With rev-vdW-DF2 on r²SCAN+rVV10 geometries, we obtain for one N atom on free-standing monolayer h-BN with a 21.8° tilt boundary of pentagons and heptagons, with B-B bonds (the relaxed defect's two sides differ, and one is called the upper) (remark: barely checked against measurements) an adsorption energy at the most favorable site (isolated-atom reference, positive if exothermic) of 4.66 eV, an adsorption energy referenced to ½ N2, at the deepest site of 0.45 eV and an energy of the deepest site relative to adsorption on the pristine sheet of -4.15 eV.
Calculations on the Cl-N pair (Cl on Mo's site and interstitial N) in Mo (space group Im-3m) (108-site supercell) with r²SCAN (remark: not checked against measurements; the interaction reaches far, so further shells and periodic images may matter) yield a binding energy Eb in the most energetically favorable arrangement identified (positive values indicate attraction) of 1.306 eV.
Calculations on the Pt_Ni–C_Ni pair (with C off-center) in NiSi (space group Pnma) (MnP type structure, 96-site supercell, 3.40 Å apart, on lattice sites 3.85 Å apart, sharing 2 host neighbours, C beside 4 Si and 1 Ni) with r²SCAN (remark: not checked against measurements; may include binding to the vacancy beside C; the interaction reaches far, so further shells and periodic images may matter) yield a pair binding energy (positive when binding is favorable) of 0.110 eV.
Calculations on interstitial N paired with interstitial O in RuAl (space group Pm-3m) (CsCl type structure, 108-site supercell, 3.69 Å apart, sharing no host neighbours, N beside 2 Al and 4 Ru, O beside 2 Al and 2 Ru) with PBEsol on rescaled r²SCAN geometries (remark: not checked against measurements; the interaction reaches far, so further shells and periodic images may matter) yield a pair binding energy (positive when binding is favorable) of -0.157 eV.
With r²SCAN, we obtain for the substitutional Co-Ti pair (both on Cu sites) in Cu (space group Fm-3m) (108-site supercell, 3.60 Å apart, on lattice sites 3.57 Å apart, sharing 4 host neighbours) (remark: this method missed its lab check on indium's pairs in Cu and Ag; a lower filling of the d orbitals may be missing) a pair binding energy (positive when binding is favorable) of 0.008 eV.
Calculations on a single Mn adatom on free-standing pristine monolayer 1H-WSe2 under 4% biaxial tensile strain with RPBE on r²SCAN+rVV10 geometries (remark: the same calculation in r2SCAN+rVV10 missed its lab check) yield an adsorption energy at the most stable site, relative to the isolated atom (positive = bound) of 0.93 eV and an energy at the top of the pass-through barrier, relative to the atom far from the sheet of 0.43 eV.
With rev-vdW-DF2 on r²SCAN+rVV10 geometries, we obtain for Nb adatom on free-standing 1L 1H-MoSe2 with a V_Mo + 3V_Se defect complex of adjacent sites, cut from the upper face (remark: the same calculation in r2SCAN+rVV10 missed its lab check) an adsorption energy at the most stable site, relative to the isolated atom (positive = bound) of 8.52 eV, an energy at the top of the pass-through barrier, relative to the atom far from the sheet of -8.23 eV, an energy of the lowest-energy site referenced to the adatom on the pristine sheet of -6.06 eV and a transition-state energy of through-layer migration, adatom on the pristine layer as reference of -5.77 eV.
With RPBE on rescaled r²SCAN geometries, we obtain for the Cl-O complex (off-center substitutional Cl at the Al site, interstitial O) in CuAl2 (space group I4/mcm) (θ phase structure, 96-site supercell, 5.88 Å apart, sharing no host neighbours, Cl beside 3 Al, O beside 4 Al) (remark: not checked against measurements; the lone Cl has another site of nearly the same energy; may include binding to the vacancy beside Cl; may not be converged with the k-mesh) a pair binding energy (positive when binding is favorable) of 0.056 eV.